Simulation summary

## non-crystalline InGaZnO4 formed by cooling at 3 kelvin per picosecond, In atom (bonded to 6 O at 2.13 to 2.33 Å), defect-free, quenched sample 8
r2SCAN with semicore states results
remark: such values missed their lab check, which had only other elements; a learned potential made the glass
quadrupole coupling C_Q of ¹¹⁵In: -155 MHz